Calculations on a surface Cu atom (bonded to H and 9 Cu, and to N of the adsorbate; 0.2 Å above the adsorbate-free surface's top heavy atom) beside the adsorbed product of the step N2H4 → NHNH2* + H* (N2H4 dissociates at a bond to H) on clean Cu(111) (coverage 1.14 per nm²) with RPBE ΔSCF on r²SCAN+rVV10 geometries (remark: the product may have lower forms) yield a binding energy of the Cu 2p3/2 photoemission line (zero at the Fermi level, calibrated using one measured line) of 932.59 eV and a copper 2p3/2 core-electron binding energy shift (ΔCEBE) from the same level in the substrate of -0.22 eV.

Calculations on a surface Cu atom (bonded to O; 2.9 Å below the adsorbate-free surface's top heavy atom; one of 3 alike) beside reacted AlMe2(OiPr) (split into C4H10AlO (on Cu and O) and CH3 (on O)) on bare Cu2O(111) (coverage 0.81 per nm²) with HSE06 ΔSCF on r²SCAN+rVV10 geometries (remark: its lab check passed, but had no case like this; another termination may be more stable; the surface is metastable, as it has a lower form; includes a rearrangement of the slab; its calibration, in a metal, may not carry over; other products may be lower; less sure for a transition metal in a compound) yield a BE(Cu 2p3/2) relative to E_vac of the surface prior to adsorption (single-line experimental calibration) of 937.69 eV.